{"compound": "AgZnGaSe3", "space_group": "C2221", "method": "DD-r2SCANH with spin-orbit coupling", "theoretical band gap [eV]": 1.72}
{"compound": "InCrTeO6", "space_group": "P-31c, #163", "method": "r2SCAN", "density [g/cm³]": 6.30, "energy above competing phases [meV/atom]": 13, "cohesive energy [eV/atom]": 4.52}
{"compound": "MgTe", "space_group": "F-43m, #216", "method": "Boltzmann equation in r2SCAN", "share of the lattice thermal conductivity that is tunnelling between modes at 300 K by the Boltzmann equation in r2SCAN [%]": 1.00, "ratio of the best direction's lattice thermal conductivity to the worst's at 300 K by the Boltzmann equation in r2SCAN": 1.00, "lattice thermal conductivity in its worst direction at 300 K by the Boltzmann equation in r2SCAN [W/(m K)]": 18.13, "mean width of the phonons, as a share of their frequency, at 300 K by the Boltzmann equation in r2SCAN [%]": 0.80, "mean lattice thermal conductivity in r2SCAN at 300 K [W/(m K)]": 18.1}
{"compound": "Cu2CdGeSeS3", "space_group": "Cm, #8", "method": "TASK", "theoretical excess of the least direct gap over the band gap in TASK [eV]": 0.00}